| Crystal | Symmetry | Case | Theory | Result |
|---|---|---|---|---|
| Sr2LuIrO6 | P21/c | (010) surface, ending in O over O and Sr | r2SCAN | magnetization integrated within the sphere around each topmost Ir atom 0.72 μ_B |
| Cd4 Mg1 Te5 | I-4m2 | (001) face, a half-occupied layer of Cd termination above Te, Cd, Te, Cd, Te and Mg, from the bulk band edges | HSE06 | valence band maximum below the vacuum level 5.6 eV |